| crystal | symmetry | method | remark | energy of mixing from LuPd2Ag and LuPd2Au in the P4/mmm structure [meV/atom] |
|---|---|---|---|---|
| Ag₂AuLu₃Pd₆ | No. 12 | vdW-DF2 | doubtful: it includes the strain energy of another functional's geometry | 0.467 |